DFT results

Compound & Symmetry & Case & observed & Method & Remark & Result \\
\hline
fluorite-type PtGa2 & Fm-3m & - & - & LDA (VWN) & - & density of states N(E) averaged over approximately E_F ± 0.2 eV 0.405 states/eV per atom; Fermi-surface average of v_F 10.07 10⁵ m/s \\
Hf2CrN3 & P-6m2 & at 4 GPa & - & DFT-LDA & - & density of states N(E) averaged over approximately E_F ± 0.2 eV 0.458 states/eV per atom \\
MnIrAl2 & P4/mmm & on the lattice of MnNiAl2 & - & DFT (PBE) & - & density of states N(E) averaged over approximately E_F ± 0.2 eV 0.486 states/eV per atom; Fermi-surface average of v_F 4.509 10⁵ m/s; spin polarisation in the vicinity of the Fermi level -69.86 %; maximum atom-resolved spin moment 1.690 μB \\
cubic Sn₃Y & Pm3̄m & - & - & DFT-LDA & doubtful & density of states N(E) averaged over approximately E_F ± 0.2 eV 0.476 states/eV per atom; Fermi-surface average of v_F 7.248 10⁵ m/s \\
trigonal Al₂CaGe₂ & P3̄m1 & uniaxial strain ε = +1.6% along [0001] & - & r2SCAN meta-GGA & - & density of states N(E) averaged over approximately E_F ± 0.2 eV 0.054 states/eV per atom \\
monoclinic CuCoFe₂ & P2/m & ε_biax = +3.6% in the (001) plane & - & DFT (PBE) & - & density of states N(E) averaged over approximately E_F ± 0.2 eV 0.960 states/eV per atom; Fermi-surface average of v_F 2.726 10⁵ m/s; spin polarisation in the vicinity of the Fermi level -62.85 %; maximum atom-resolved spin moment 2.637 μB; strain energy per atom 27.59 meV per atom; mean in-plane normal stress in the tension-positive convention 9.628 GPa \\
Pd & Im-3m & - & - & DFT (PBEsol) & - & density of states N(E) averaged over approximately E_F ± 0.2 eV 1.251 states/eV per atom; Fermi-surface average of v_F 4.899 10⁵ m/s \\
hexagonal VMoS₂Se₂ & P6̄m2 & ε_biax = +1.5% in the (0001) plane & - & DFT-LDA & - & density of states N(E) averaged over approximately E_F ± 0.2 eV 0.567 states/eV per atom; spin polarisation in the vicinity of the Fermi level -7.81 %; maximum atom-resolved spin moment 0.097 μB \\
tetragonal NbTi₃ZrN₅ & I4mm & under biaxial strain of +3% in the (001) plane, other dimensions fixed & - & r2SCAN meta-GGA & - & density of states N(E) averaged over approximately E_F ± 0.2 eV 0.459 states/eV per atom; strain energy per atom 37.51 meV per atom; mean in-plane normal stress in the tension-positive convention 17.92 GPa \\
rhombohedral Sb₂B₃N₅ & R3m & in the In₂B₃N₅ lattice & - & DFT (PBEsol) & - & density of states N(E) averaged over approximately E_F ± 0.2 eV 0.193 states/eV per atom \\
NiAs-type MoN & P63/mmc & -0.5% uniaxial strain along [0001] & - & WC & - & density of states N(E) averaged over approximately E_F ± 0.2 eV 0.804 states/eV per atom; Fermi-surface average of v_F 3.637 10⁵ m/s \\
L12 FePt₃ & - & - & ordered moment = 3.3 μB (for Fe) & DFT (PBE) & - & density of states N(E) averaged over approximately E_F ± 0.2 eV 1.086 states/eV per atom; Fermi-surface average of v_F 3.280 10⁵ m/s; spin polarisation in the vicinity of the Fermi level -36.01 %; maximum atom-resolved spin moment 3.224 μB \\
hexagonal WHfN₂ & P6̄m2 & - & - & DFT (PBEsol) & - & density of states N(E) averaged over approximately E_F ± 0.2 eV 0.187 states/eV per atom; Fermi-surface average of v_F 2.846 10⁵ m/s \\
trigonal Nb₂CN & P3m1 & uniaxial strain ε = -3% along [11̄00] & - & DFT (PBE) & - & density of states N(E) averaged over approximately E_F ± 0.2 eV 0.651 states/eV per atom; strain energy per atom 3.351 meV per atom; uniaxial stress (+ tensile, − compressive) -3.137 GPa \\
GaAlNBi & Pmm2 & - & - & DFT-LDA & doubtful & density of states N(E) averaged over approximately E_F ± 0.2 eV 0.362 states/eV per atom \\
cubic NiIrSi & F4̄3m & - & - & DFT (PBEsol) & - & density of states N(E) averaged over approximately E_F ± 0.2 eV 0.812 states/eV per atom; Fermi-surface average of v_F 3.608 10⁵ m/s \\
ZrTiN2 & P4/mmm & -1.5% uniaxial strain along [001], other dimensions held & - & DFT (PBEsol) & - & density of states N(E) averaged over approximately E_F ± 0.2 eV 0.389 states/eV per atom; Fermi-surface average of v_F 7.780 10⁵ m/s; strain energy per atom 5.288 meV per atom; uniaxial stress (+ tensile, − compressive) -10.13 GPa \\
WMo & Amm2 & -1.5% uniaxial strain along [010] & - & DFT (PBEsol) & - & density of states N(E) averaged over approximately E_F ± 0.2 eV 0.551 states/eV per atom; strain energy per atom 4.764 meV per atom; uniaxial stress (+ tensile, − compressive) -6.324 GPa \\
trigonal BiAuTe₂ & P3m1 & - & - & LAK & - & density of states N(E) averaged over approximately E_F ± 0.2 eV 0.242 states/eV per atom; Fermi-surface average of v_F 4.575 10⁵ m/s \\
hexagonal Co₂NiSiGe & P6̄m2 & - & - & DFT-LDA & - & density of states N(E) averaged over approximately E_F ± 0.2 eV 0.901 states/eV per atom \\
Sn2Si3C4Ge & P3m1 & - & - & DFT (PBE) & - & density of states N(E) averaged over approximately E_F ± 0.2 eV 0.160 states/eV per atom \\
FeNiN & P4/mmm & - & - & DFT (PBEsol) & - & density of states N(E) averaged over approximately E_F ± 0.2 eV 0.735 states/eV per atom; Fermi-surface average of v_F 2.738 10⁵ m/s; spin polarisation in the vicinity of the Fermi level -12.99 %; maximum atom-resolved spin moment 2.096 μB \\
hexagonal CuNiZr & P6̄2m & uniaxial strain ε = -0.75% along [11̄00] & - & DFT-LDA & - & density of states N(E) averaged over approximately E_F ± 0.2 eV 0.752 states/eV per atom \\
hexagonal MoTiN₂ & P6̄m2 & - & - & DFT (PBE) & - & density of states N(E) averaged over approximately E_F ± 0.2 eV 0.580 states/eV per atom; Fermi-surface average of v_F 2.483 10⁵ m/s \\